Simulation summary

Q: What does rev-vdW-DF2 give for the band of the Si-O stretch of OH bonded to Si (mixed with the motion of the slab's own bonds; the lower in wavenumber of 2 such; one mode per cell) at the reacting site after the step O-H* + SiPh(OMe)3 → O-SiPh(OMe)2* + MeOH on α-cristobalite SiO2(101) with 4.9 single silanols per nm² (1.6 nm² cell) (remark: the product may have lower forms)?
A: The average interatomic distance in the bonds that stretch is 1.631 angstrom.

Q: What does r2SCAN+rVV10 give for the band of the Si-H stretch of SiH bonded to three Si (one mode per cell) at the reacting site after the step Si-H* + SiMe3Cl → Si-SiMe3* + HCl on Si(100)-(2×1), with one H on each dimer atom (1.2 nm² cell) (remark: the product may have lower forms)?
A: The average interatomic distance in the bonds that stretch is 1.490 angstrom and the Cartesian force constant of the bonded pair projected onto the bond axis is 16.3 eV/Å².